scandium trialuminide (space group Pm-3m), isolated 1.89 nm thick (111) slab, 8 atomic layers, with 3.5 N atoms/nm² adsorbed in an ordered layer on the top face, 300 K, current along [10-1] | PBEsol on rescaled r²SCAN geometries (remark: not checked against measurements) | ballistic electrical conductance per unit width with a rigid -0.2 eV shift of the Fermi level: 9.94 G₀/nm | ballistic electrical conductance per unit width with a rigid -0.1 eV shift of the Fermi level: 8.91 G₀/nm | ballistic electrical conductance per unit width with a rigid +0.1 eV shift of the Fermi level: 7.60 G₀/nm | ballistic electrical conductance per unit width with a rigid +0.2 eV shift of the Fermi level: 8.13 G₀/nm